First-principles data

At the r2SCAN level, cadmium on the indium sublattice at the In-core 90° Shockley partial dislocation in indium phosphide (space group F-43m) (Burgers vector 1/6⟨112⟩, line along ⟨110⟩, glide plane (111), core structure: glide set, with the double-period reconstruction, one defect per 16.7 Å of line) shows a distance between cadmium and its closest atom in the bulk, charge -1 of 2.56 Å and a net charge on the cadmium atom from Löwdin population analysis, for the bulk defect with total charge -1 of 1.30 e.